Formula & Symmetry & System & Method & Remark & Result \\
\hline
amorphous In-Ga oxide (In:Ga = 1:1) & - & Ga atom (with a share of the trapped electrons; neighbours O at 1.90, 1.93 and 1.93 Å; nearest metal Ga at 2.66 Å; 1.64 Å from the defect) at an O vacancy (charge 0; the missing O was bonded to 3 Ga; nearest metals Ga at 1.5 Å, Ga at 1.6 Å, Ga at 2.4 Å, In at 3.4 Å and Ga at 3.4 Å) & HSE06 on r2SCAN geometries & such values missed their lab check; a learned potential made the glass & nuclear quadrupole coupling constant C_Q of ⁷¹Ga -17.5 MHz; η (EFG) 0.50 \\
C & Fd-3m & Be on C's site next to a vacancy of C, charge -2, spin 1, about C3v symmetry, nucleus: C with 4 C at 1.54 to 1.56 Å, 2.47 Å from the atom with the most spin, mean of 3 alike & HSE06 & - & A(¹³C) principal value (smallest in magnitude) 10.2 MHz; middle principal component of the carbon-13 HFC tensor (ordered by magnitude) 10.3 MHz; ¹³C hyperfine tensor eigenvalue with the largest absolute value 15.3 MHz; core-polarization contribution to the ¹³C isotropic hyperfine coupling constant -1.53 MHz \\
amorphous gallium-zinc oxide (1:1 Ga:Zn) & - & Ga atom (bonded to 4 O; 3.68 Å from the defect) at an O vacancy (charge +2; the missing O was bonded to 2 Ga and 1 Zn; nearest metals Ga at 1.6 Å, Ga at 2.0 Å, Zn at 2.0 Å, Zn at 3.0 Å and Zn at 3.4 Å) & r2SCAN & such values missed their lab check; a learned potential made the glass; includes a lasting rearrangement of the glass & nuclear quadrupole coupling constant C_Q of ⁷¹Ga 11.6 MHz; η (EFG) 0.79 \\
reaction Ni(tmeda)(CH$_3$)Cl* + H* → Ni(tmeda)Cl* + CH$_4$* on Ni(111) & - & tmeda: tetramethylethylenediamine & harmonic transition-state theory on RPBE//rev-vdW-DF2 & only an estimate, as no saddle converged; further bonds break past the saddle & log10 k$_{fwd}$ (s⁻¹ per site, unit coverages) at 200 °C 2.4; log10 k$_{fwd}$ (s⁻¹ per site, unit coverages) at 300 °C 4.3; log10 k$_{fwd}$ (s⁻¹ per site, unit coverages) at 400 °C 5.6; log10 of the site-normalized backward rate constant in s⁻¹ at unit coverages, 300 °C -10.3 \\